DFT results

When AgAl4 [C2/m] is calculated with PET-MAD-S 1.6 (machine-learned potential), the E<sub>form</sub> is 0.00 eV per atom.